First-principles data

compound & space group & functional & ΔE$_{f}$ [eV atom⁻¹] \\
\hline
Hg$_{2}$TlBi$_{2}$ & I4/mmm, tetragonal & r²SCAN+rVV10 & 0.09 \\
Li2BeSi4C8 & Imm2 & DFT (r2SCAN) & 0.53 \\
MnFe$_{2}$ & Fd$\bar{3}$m, cubic & DFT (r2SCAN) & 0.13 \\
Fe$_{3}$GaSn$_{2}$ & P6/mmm, hexagonal & DFT (r2SCAN) & 0.00 \\